Computed values

crystal & space group & case & functional & result \\
\hline
Tl3AsSe3 & R3m & +2% biaxial strain in the (10-10) plane & r2SCAN & electron effective mass 0.41 m_e \\
BaPb2Ti3O9 & Cmmm & - & PBEsol & computed band-gap energy 1.63 eV \\
Ba$_{2}$TaSnO$_{6}$ & P4/mmm & - & SevenNet-0 (machine-learned potential) & bulk modulus B 95 GPa \\
WSeTe & - & two-dimensional crystal, -2.4% biaxial strain in its plane & HSE06@PBE & electron affinity χ 3.11 eV \\